Calculated properties

## tetragonal MgCdSe₂ in P-4m2, #115, (001)-plane biaxial strain: -3.6%
LDA results
volume: 26.2 Å³ per atom

## cubic Pb₃As₄ in P-43m, #215
TPSS results
volume: 30.3 Å³ per atom

## trigonal BaRhSbO₆ in P312, #149
HISS results
volume: 15.1 Å³ per atom

## tetragonal SrHg₂Ga₂ in I4/mmm, #139
r2SCAN results
volume: 24.0 Å³ per atom

## tetragonal Y₄Zr₄Pb₃Sb in I4mm, #107
HSE12s results
volume: 26.5 Å³ per atom

## orthorhombic Ir₂B in Pnnm, #58
HSE06 results
volume: 12.2 Å³ per atom

## rhombohedral In₂Al₂PSb₃ in R3m, #160
vdW-DF-C09 results
volume: 30.0 Å³ per atom

## tetragonal TiTaHfAl₅ in P4/mmm, #123
r2SCAN+rVV10 results
volume: 16.5 Å³ per atom

## tetragonal Y₂ZnIn in P4/mmm, #123, uniaxial [001] strain of -2.4%
MS0 results
volume: 24.3 Å³ per atom

## tetragonal Sr₂Mn₂OTe₂F₂ in I4/mmm, #139
CHGNet 0.3.0 (machine-learned potential) results
volume: 21.8 Å³ per atom

## GaAlN2 in I-42d, +0.8% biaxial strain in the (100) plane
CHGNet 0.3.0+D3(BJ) (machine-learned potential) results
volume: 11.0 Å³ per atom

## Al2BP3 in Imm2, +2.25% biaxial strain in the (001) plane
MACE-MPA-0 (machine-learned potential) results
volume: 18.0 Å³ per atom

## orthorhombic CsMgAgS₂ in Cmme, #67, (010)-plane biaxial strain: +3%
r2SCAN+D3(BJ)-ATM+SOC results
volume: 28.0 Å³ per atom

## Pb5HgS6 in P-3m1
PBEsol results
volume: 24.7 Å³ per atom

## orthorhombic Ti₂AgAl₃ in Cmmm, #65, (010)-plane biaxial strain: +1.5%
r2SCAN results
volume: 16.3 Å³ per atom

## Ti2SiGe3 in Cm
PET-OMAD-S (machine-learned potential) results
volume: 15.2 Å³ per atom